Formula, Case, Method, Remark, Result
amorphous InGaZnO4, "O atom (bonded to 2 In and 2 Zn; 3.75 Å from the defect) at interstitial H (charge -1; as H on metal; nearest metals Ga at 1.6 Å, Zn at 1.8 Å, Zn at 2.9 Å, Ga at 3.1 Å and Zn at 3.5 Å)", r2SCAN meta-GGA, such values missed their lab check; a learned potential made the glass; usually not the lowest form at this charge; includes a lasting rearrangement of the glass, ¹⁷O quadrupole coupling C_Q (eQV_zz/h) -3.19 MHz; asymmetry parameter of the nuclear quadrupole interaction 0.81
"hydrogen-containing amorphous carbon (36 at.% H, cell formula C96H54)", "reaction C=C + H2O → C(OH)-CH of one molecule with one C=C bond, at one 1.34 Å bond picked for a low transition state, with the attacked C bonded to 3 C, and the double bond's other C to 1 H and 2 C at angles of 116° and 128° to the bond", transition-state theory on r²SCAN+rVV10, not checked against measurements; the glass is a bond-switching model; no tunnelling or back reaction, "log10 prefactor (s⁻¹, incl. ZPE term, 25 °C) 15.0; intrinsic rate constant at 400 °C with the molecule in place at the bond (log10 of the value in s⁻¹) 0.4; log₁₀ of the pseudo-first-order rate constant per bond in s⁻¹, in equilibrium with gas at 1 bar and 400 °C -4.4; log10 prefactor (s⁻¹, incl. ZPE term, 400 °C) 13.9; intrinsic rate constant at 900 °C with the molecule in place at the bond (log10 of the value in s⁻¹) 5.8; log₁₀ of the pseudo-first-order rate constant per bond in s⁻¹, in equilibrium with gas at 1 bar and 900 °C 0.1"
vacancy of W beside O on Se's site in free-standing monolayer 2H-WSe2, -, rev-vdW-DF2, not checked against measurements, "Eb (neutral defects, energy released on pairing) 0.34 eV"
the gas-phase reaction ZrCl3(hmds) → ZrCl3 + hmds, hmds: bis(trimethylsilyl)amido, CCSD(T)//PBE0-D3(BJ), not checked against measurements, bond dissociation enthalpy (BDE) at 298 K 460.4 kJ/mol
"GaSe monolayer, free-standing, with one top-side Se point vacancy and one Ru atom", "initial adsorption site, atom arriving from below", r²SCAN+rVV10, this method missed its lab check, out-of-plane position relative to the sheet centre plane -3.85 Å
amorphous WO3 with 4.1 × 10¹⁴ OH/cm² (model of W native oxide), "dichlorobis(cyclopentadienyl)hafnium adsorbed, slab cell with a surface area of 1.46 nm²", transition-state theory on rev-vdW-DF2//r²SCAN+rVV10, not checked against measurements; one patch of a glass that a learned potential made, "Ea(molecular desorption, 250 °C) in the Arrhenius rate law 0.80 eV; lg(k_des/s⁻¹), molecular desorption, T = 150 °C 8.4; lg(k_des/s⁻¹), molecular desorption, T = 250 °C 10.2; lg(k_des/s⁻¹), molecular desorption, T = 350 °C 11.4; lg(k_des/s⁻¹), molecular desorption, T = 450 °C 12.3"
Ru(10-11) with adsorbed cyclo-C(CH3)(NCH3)N(CH3)Si, -, rev-vdW-DF2, "this method missed its lab check; a pose with a barely broken bond is lower; some starts fell apart, so it may be short-lived", "formation energy ΔEf with respect to gaseous CH4, NH3, SiH4 and H2 0.72 eV"
antimony atom replacing selenium in a free-standing 1T-PtSe2 monolayer, -, dielectric-dependent range-separated hybrid r²SCAN, -, maximum stable defect charge q_max 1 e; lowest thermodynamically stable charge state -1 e
silicon (100) surface in the 2×1 reconstruction with one fluorine atom at each end of every dimer, "etch step (*Si)2(*SiF)CF + HF(g) → (*Si)(*SiF)CHF + *SiF (HF breaking the C-Si back bond; C in place of the reacting Si atom), 1.18 nm² slab model", RPBE//r²SCAN+rVV10, r2SCAN+rVV10 missed its lab check on barriers, energy barrier from the adsorbed reactants to the transition state 1.74 eV; saddle-point energy relative to the separated-reactant asymptote 1.75 eV; reverse activation barrier 2.06 eV
an extra Sb atom in organosilicate glass (SiCOH) with two methyl groups to three Si, "charge +1, mean over cells' lowest sites", r2SCAN meta-GGA, the glass is a bond-switching model, QTAIM charge of Sb 1.40 e; spin moment of the whole cell (N↑ − N↓) 0 μB
"La adatom on Al2La(111) (C15 structure, La termination)", "ideal, unreconstructed surface", GGA-PBEsol, "the same calculation in r2SCAN missed its lab check on pure metals' adatoms; another, rearranged cut of this plane is lower; this ideal face wouldn't be stable in equilibrium", "barrier height for migration 0.24 eV; ΔEf + ΔEm for diffusive transport, stoichiometric crystal at 300 °C 1.86 eV"
"AlN(10-10), with one NH2 on each top Al and one H on each top N, after adsorbing 6.5 HCl per nm²", 0.93 nm² cell, r²SCAN+rVV10, -, "Bader charge state (average net charge) of newly added H attached to 1 N 0.45 e; r(H-N), average bond length for added H atoms bonded to 1 N 1.032 Å"